[r²SCAN] Pt3Sb (space group I4/mmm): energy of formation = -0.18 eV per atom
[r2SCAN+rVV10] Sr2SnI3 (space group P-3m1, No. 164) (remark: the crystal is unstable): energy to give off solid I = 2.08 eV per I atom
[r2SCAN+U] DyNiPtO4 (space group C2/c): volume = 11.4 Å³ per atom
[r2SCAN+rVV10] InAlTe2 (space group R3m, No. 160): bulk modulus = 24 GPa
[r²SCAN] Pd2TiIn (space group Fm-3m, No. 225): volume = 16.4 Å³ per atom
[r2SCAN+rVV10] AlC3N5 (space group Pmmn, No. 59): density = 2.59 g/cm³, energy above competing phases = 136 meV/atom, cohesive energy = 5.91 eV/atom
[r2SCAN+rVV10] SnTaO4 (space group C2): energy of formation = -2.51 eV per atom
[r²SCAN] Pa2TcGa (space group Fm-3m, No. 225): net moment = 0.00 μB per atom
[r²SCAN] Ti3Ta2NbMn6Ge5Si (space group Amm2, No. 38): energy of formation = -0.51 eV per atom
[r²SCAN] Cs3Ag3Bi2 (space group Cmcm) (remark: with spin-orbit coupling): energy above competing phases = 32 meV/atom
[r2SCAN+U] CrVO4-type TiPO4 (space group Cmcm, No. 63): energy of formation = -2.88 eV per atom
[r2SCAN+rVV10] MnZn2Ga2P4 (space group P2221, No. 17): net moment = 0.00 μB per atom
[r2SCAN+U+rVV10] CrSnF7 (space group Imma, No. 74): volume = 14.4 Å³ per atom
[r2SCAN+rVV10] MgMoF8 (space group P-1, No. 2): density = 3.64 g/cm³, energy above competing phases = 38 meV/atom, cohesive energy = 4.51 eV/atom
[r2SCAN+rVV10] LaVP2 (space group P4/nmm, No. 129): density = 4.90 g/cm³, energy above competing phases = 235 meV/atom, cohesive energy = 5.20 eV/atom, states at Fermi level = 0.37 per eV per atom
[r2SCAN+U] NiVO3 (space group Cc): density = 5.36 g/cm³, energy above competing phases = 46 meV/atom
[r2SCAN+rVV10] ScGaSb2 (space group P3m1, No. 156): density = 5.54 g/cm³, cohesive energy = 3.81 eV/atom, states at Fermi level = 0.184 per eV per atom
[r2SCAN+rVV10] Ba3BiAs (space group Cmcm): bulk modulus = 27 GPa
[r2SCAN+rVV10] ScPtAs (space group Pnma, No. 62): energy of formation = -1.20 eV per atom
[r²SCAN] Hf12Re3Ir49 (space group Fm-3m, No. 225): energy of formation = -0.68 eV per atom
[r2SCAN+U] Ba2NiPdO5 (space group P2/m, No. 10): density = 6.34 g/cm³, energy above competing phases = 69 meV/atom, states at Fermi level = 0.20 per eV per atom
[r2SCAN+rVV10] Rh5As4P (space group Pmc21): energy of formation = -0.56 eV per atom
[r²SCAN] SrCoMoN3 (space group Pna21, No. 33): energy of formation = -0.57 eV per atom
[r²SCAN] SrMn3HfN5 (space group Cmc21): largest atomic moment = 3.11 μB, magnetisation = 0.00 T, lead of parallel spins over the best other order = -127 meV per magnetic atom
[r²SCAN] Zn2In2NbN5 (space group P21): calculated band gap = 1.79 eV
[r²SCAN] Ca2RhO5 (space group Pna21, No. 33) (remark: the magnetic order is undecided): largest atomic moment = 1.15 μB, magnetisation = 0.36 T, lead of parallel spins over the best other order = 1 meV per magnetic atom
[r²SCAN] YAsS (space group Pnma): net moment = 0.00 μB per atom
[r2SCAN+rVV10] Lu2HgSiO6 (space group C2/c, No. 15): energy of formation = -2.96 eV per atom
[r2SCAN+U] ZnMn6O7 (space group R3, No. 146): largest atomic moment = 4.00 μB, magnetisation = 0.00 T, lead of parallel spins over the best other order = -154 meV per magnetic atom
[PET-OMat, anharmonic (SCPH), on a structure that the potential relaxed and DFT didn't] Ca3Cu8O11 (space group P2/m, No. 10), temperature: 300: anharmonicity σ, without zero-point motion, at 300 K by SCPH in a learned potential = 0.28
[PBEsol+DMFT at 600 K with a fixed double counting, paramagnetic] Co6NiPt (space group P-6m2, No. 187), double counting: fixed, bands: pbesol, kelvin: 600: paramagnet's gap by DMFT = 0.0 eV, mass enhancement by DMFT = 2.29, electronic heat capacity coefficient γ by DMFT, per formula unit = 145.8 mJ/(mol K²), paramagnet's largest lasting local moment along one axis by DMFT = 0.92 μB, largest instantaneous local moment along one axis by DMFT = 1.67 μB
[r2SCAN+rVV10] BiMgVO5 (space group P21/c): bulk modulus = 82 GPa